Simulation summary

DFT-PBEsol predicts that the (1 0 0) surface plane of HfRhSi (Pnma) (film thickness 12.9 Å) has a work function of 3.21 eV. BLYP gives Sc2NbZn (P4/mmm) (remark: doubtful: it includes the strain energy of another functional's geometry) an energy of formation of -0.13 eV per atom. DFT-HSE06 predicts that W2CoRh (P1) has a theoretical band gap of 0.00 eV. DFT-HSE06 gives Li substituting for Mg (Li_Mg) in Mg2Pd8Zn (Cmmm) (sublattice concentration 1/6) a density of states within about 0.4 eV of the Fermi level of 0.539 states/eV per atom. DFT-r2SCAN predicts that S substituting for Cl in Cs2TaClBr5 (I4mm) (1 in 4) has a density of states within about 0.4 eV of the Fermi level of 0.684 states/eV per atom. optB88-vdW gives the (0 1 0) surface plane of CdZn4Se2Te3 (Cm) (film thickness 4.2 Å) (remark: doubtful: it includes the strain energy of another functional's geometry) a surface energy of 0.35 J/m². DFT-PBEsol predicts that a (11-20) film of RbRuF6 (about 8 Å thick) has an electron affinity of 6.50 eV. DFT-HSE06 predicts that the (010) surface of K2PdS2 (Cmc21) (22.9 Å film) has a surface energy of 0.53 J/m². MS-PBEl predicts that HfTiTaFe (Fmmm) has a density of states within about 0.4 eV of the Fermi level of 1.010 states/eV per atom, a spin polarisation near the Fermi level of -1.18 % and a largest spin moment on one atom of 1.103 μB. MACE-MPA-0 (machine-learned potential) gives Sc3URe8 (P3m1) a volume of 17.7 Å³ per atom. r2SCAN+D3(BJ)-ATM gives a neutral Zn-on-vanadium antisite defect (Zn_V) in VZn7 (Fm-3m) (V-rich limit, 32-atom supercell) (remark: doubtful: the cells may be in different spin or electronic states, so their differences needn't come from the stated change) a defect formation energy of 0.75 eV. DFT-PBEsol predicts that CaCu2GeSe4 (I-42m) (remark: without LO-TO splitting) has a top optical phonon of 268 cm⁻¹.